Compound; Symmetry; System; Method; Remark; Result
tetragonal Ti4O5; I4/m; substitutional Ta impurity at the Ti site, doped with 6.25% tantalum; DFT (r2SCAN); -; density of states N(E) averaged over approximately E_F ± 0.4 eV 0.432 states/eV per atom
orthorhombic ZrMoGe; Pnma; -; vdW-DF2; -; density of states N(E) averaged over approximately E_F ± 0.4 eV 0.498 states/eV per atom
Fe6SiGe2; P31m; -; DFT-LDA; -; "density of states N(E) averaged over approximately E_F ± 0.4 eV 0.706 states/eV per atom; DOS spin polarization near E_F -69.30 %; max. atomic spin moment m_s 2.469 μ_B"
trigonal Sr3Pt; P312; substitutional Y impurity at the Sr site, 1 out of 18; DFT (r2SCAN); -; density of states N(E) averaged over approximately E_F ± 0.4 eV 0.654 states/eV per atom
trigonal tantalum disilicide; P3212; substitutional Mo impurity at the Ta site, 1 out of 9; hybrid DFT (HSE06); -; density of states N(E) averaged over approximately E_F ± 0.4 eV 0.230 states/eV per atom
Heusler ScPd2In; Fm-3m; substitutional Pt impurity at the Pd site, 1 out of 16; DFT (r2SCAN); -; density of states N(E) averaged over approximately E_F ± 0.4 eV 0.487 states/eV per atom
cubic NiAu7; Fm-3m; neutral interstitial Au, cell size N_atoms = 32; hybrid DFT (HSE06); doubtful: the average over energy may be far from the value at the Fermi level itself, and can even change the other way; density of states N(E) averaged over approximately E_F ± 0.4 eV 0.274 states/eV per atom
tetragonal Pd2NiAu; P4/mmm; substitutional Hg impurity at the Au site, 1 out of 8; DFT-LDA; -; "density of states N(E) averaged over approximately E_F ± 0.4 eV 1.234 states/eV per atom; total magnetization of the cell 9.3 μ_B; max. atomic spin moment m_s 0.745 μ_B"
tetragonal PdCu2In; P4/mmm; neutral antisite Cu on the Pd sublattice, cell size N_atoms = 32; mTASK; -; density of states N(E) averaged over approximately E_F ± 0.4 eV 0.324 states/eV per atom
monoclinic Ga4Al4N7As; Cm; substitutional Hg impurity at the Al site (site 3 of 4), doped with 25% mercury; HISS; doubtful: the k-mesh, or the interpolation on it, may be too coarse; density of states N(E) averaged over approximately E_F ± 0.4 eV 0.061 states/eV per atom
cubic PtSbTe; P213; substitutional Cu impurity at the Pt site, 1 out of 8; hybrid DFT (HSE06); -; density of states N(E) averaged over approximately E_F ± 0.4 eV 0.319 states/eV per atom
tetragonal MnNi5P; P4/mmm; -; DFT (r2SCAN); -; "density of states N(E) averaged over approximately E_F ± 0.4 eV 0.627 states/eV per atom; DOS spin polarization near E_F 5.93 %; max. atomic spin moment m_s 3.778 μ_B"
Y3RhGa3Si2; P31m; neutral Y interstitial, 27-atom cell; DFT (r2SCAN); -; density of states N(E) averaged over approximately E_F ± 0.4 eV 0.363 states/eV per atom
orthorhombic Mg2Rh3In; Cmmm; neutral antisite Mg on the Rh sublattice (next to 2 In and 6 Mg), cell size N_atoms = 54; DFT (r2SCAN); -; density of states N(E) averaged over approximately E_F ± 0.4 eV 0.374 states/eV per atom
tetragonal NbRuPt2; P4/mmm; substitutional Cu impurity at the Pt site, doped with 25% copper; r2SCAN+SOC; -; density of states N(E) averaged over approximately E_F ± 0.4 eV 0.426 states/eV per atom
trigonal niobium diboride; P-3m1; substitutional vanadium impurity at the Nb site, 1 out of 18; DFT (PBEsol); -; density of states N(E) averaged over approximately E_F ± 0.4 eV 0.348 states/eV per atom
monoclinic PdTa2Te6; C2/m; neutral antisite Pd on the Te sublattice (site 3 of 3), cell size N_atoms = 27; r2SCAN+SOC; -; density of states N(E) averaged over approximately E_F ± 0.4 eV 0.332 states/eV per atom
trigonal IrPt4Ni7; P-3m1; substitutional Pd impurity at the Ni site (site 1 of 4), doped with 14.3% palladium; hybrid DFT (HSE06); -; "density of states N(E) averaged over approximately E_F ± 0.4 eV 0.384 states/eV per atom; DOS spin polarization near E_F -13.66 %; total magnetization of the cell 7.702 μ_B; max. atomic spin moment m_s 1.225 μ_B"
purple plague (AuAl2); Fm-3m; -; TASK; doubtful; density of states N(E) averaged over approximately E_F ± 0.4 eV 0.300 states/eV per atom
rhombohedral Nb2Cr3Co; R-3m; neutral antisite Cr on the Co sublattice, cell size N_atoms = 24; TM; -; density of states N(E) averaged over approximately E_F ± 0.4 eV 1.249 states/eV per atom
monoclinic Sn5Ge2Si5; Pm; substitutional Pb impurity at the Sn site (next to 1 Ge and 3 Sn), 1 out of 10; BEEF-vdW; -; density of states N(E) averaged over approximately E_F ± 0.4 eV 0.130 states/eV per atom
La6RhTe2; P-62m; Br substituting for Te, 25% Br; DFT (PBEsol); -; density of states N(E) averaged over approximately E_F ± 0.4 eV 0.969 states/eV per atom
orthorhombic Pd4Ge; Cmmm; neutral antisite Pd on the Ge sublattice, cell size N_atoms = 30; r2SCAN+SOC; -; density of states N(E) averaged over approximately E_F ± 0.4 eV 0.606 states/eV per atom
B2 RhIn; -; substitutional Ag impurity at the In site, 1 out of 16; N12; -; density of states N(E) averaged over approximately E_F ± 0.4 eV 0.431 states/eV per atom